Simulation summary

r2SCAN+U gives ZnNi2O4 (space group I41/a, No. 88) (remark: without scattering by spins) a κL along a at 300 K (BTE, r2SCAN+U) of 21.54 W m-1 K-1, a b-axis κL at 300 K from the phonon BTE with r2SCAN+U of 21.54 W m-1 K-1, a c-axis lattice thermal conductivity at 300 K from the Boltzmann transport equation with r2SCAN+U of 22.82 W m-1 K-1, a maximum directional κL at 300 K from the r2SCAN+U phonon Boltzmann transport equation of 22.82 W m-1 K-1 and an average lattice thermal conductivity of the isotopically pure crystal at 300 K (BTE, r2SCAN+U) of 22.55 W m-1 K-1.
r2SCAN+U gives TiV3O8 (space group P1) (remark: without scattering by spins) a κL along a at 300 K (BTE, r2SCAN+U) of 8.13 W m-1 K-1, a b-axis κL at 300 K from the phonon BTE with r2SCAN+U of 6.74 W m-1 K-1, a c-axis lattice thermal conductivity at 300 K from the Boltzmann transport equation with r2SCAN+U of 6.26 W m-1 K-1, a maximum directional κL at 300 K from the r2SCAN+U phonon Boltzmann transport equation of 8.19 W m-1 K-1 and an average lattice thermal conductivity of the isotopically pure crystal at 300 K (BTE, r2SCAN+U) of 7.06 W m-1 K-1.
r2SCAN+U predicts that La3Mo2O10 (space group P1, No. 1) (remark: without scattering by spins) has a κL along a at 300 K (BTE, r2SCAN+U) of 2.60 W m-1 K-1, a b-axis κL at 300 K from the phonon BTE with r2SCAN+U of 2.25 W m-1 K-1, a c-axis lattice thermal conductivity at 300 K from the Boltzmann transport equation with r2SCAN+U of 2.16 W m-1 K-1, a maximum directional κL at 300 K from the r2SCAN+U phonon Boltzmann transport equation of 2.65 W m-1 K-1 and an average lattice thermal conductivity of the isotopically pure crystal at 300 K (BTE, r2SCAN+U) of 2.28 W m-1 K-1.
r2SCAN+U predicts that Cu2Ti3O8 (space group C2/m) (remark: without scattering by spins) has a κL along a at 300 K (BTE, r2SCAN+U) of 3.06 W m-1 K-1, a b-axis κL at 300 K from the phonon BTE with r2SCAN+U of 4.35 W m-1 K-1, a c-axis lattice thermal conductivity at 300 K from the Boltzmann transport equation with r2SCAN+U of 3.79 W m-1 K-1, a maximum directional κL at 300 K from the r2SCAN+U phonon Boltzmann transport equation of 4.35 W m-1 K-1 and an average lattice thermal conductivity of the isotopically pure crystal at 300 K (BTE, r2SCAN+U) of 3.78 W m-1 K-1.
r2SCAN+U predicts that Tl2Ni2O7 (space group Imma, No. 74) has a κL along a at 300 K (BTE, r2SCAN+U) of 1.69 W m-1 K-1, a b-axis κL at 300 K from the phonon BTE with r2SCAN+U of 1.95 W m-1 K-1, a c-axis lattice thermal conductivity at 300 K from the Boltzmann transport equation with r2SCAN+U of 1.25 W m-1 K-1, a maximum directional κL at 300 K from the r2SCAN+U phonon Boltzmann transport equation of 1.95 W m-1 K-1, a Λ50 (r2SCAN+U phonon BTE, 300 K) of 1.7 nm and an average lattice thermal conductivity of the isotopically pure crystal at 300 K (BTE, r2SCAN+U) of 1.63 W m-1 K-1.